{"compound": "aminated monoclinic HfO2(001), with 3.8 bridging NH2 and 3.8 bridging OH per nm²", "system": "surface Hf atom (bonded to 5 O and N, and to N of the adsorbate; 1.2 Å below the adsorbate-free surface's top heavy atom) beside intact adsorbed aniline, coverage 0.95 per nm²", "method": "PBEsol ΔSCF on r2SCAN+rVV10 geometries", "remark": "its lab check passed, but had no case like this; the surface is metastable, as it has a lower form; its calibration, in a metal, may not carry over; less sure for a transition metal in a compound", "Hf 4f7/2 core ionization energy (relative to the vacuum level of the surface with no adsorbate, calibrated using one experimental peak) [eV]": 20.19}
{"compound": "(101) face of alpha-cristobalite SiO2 carrying 4.9 hydroxyls per square nanometre as single silanols", "system": "Hf atom (in Br3Hf; bonded to 3 Br, and to 2 O of the surface) of the adsorbed product of the step O-H* + HfBr4 → O-HfBr3* + HBr, θ = 0.61 nm⁻²", "method": "HSE06 ΔSCF on r2SCAN+rVV10 geometries", "remark": "its lab check passed, but had no case like this; its calibration, in a metal, may not carry over; the product may have lower forms; less sure for a transition metal in a compound", "Hf 4f7/2 core ionization energy (relative to the vacuum level of the surface with no adsorbate, calibrated using one experimental peak) [eV]": 23.12}
{"compound": "amorphous Si3N4 with areal densities of 4.3 × 10¹⁴ NH2/cm² and 4.3 × 10¹⁴ NH/cm²", "system": "Hf atom (bonded to 4 I, and to 2 N of the surface) of intact adsorbed HfI4, θ = 0.86 nm⁻²", "method": "HSE06 ΔSCF on r2SCAN+rVV10 geometries", "remark": "its lab check passed, but had no case like this; one small patch, and a learned potential made the glass; the surface is metastable, as it has a lower form; its calibration, in a metal, may not carry over; at best metastable, as a reacted form is lower; less sure, as electrons probably drifted into a level that the hole pulls down; less sure for a transition metal in a compound", "Hf 4f7/2 core ionization energy (relative to the vacuum level of the surface with no adsorbate, calibrated using one experimental peak) [eV]": 20.94}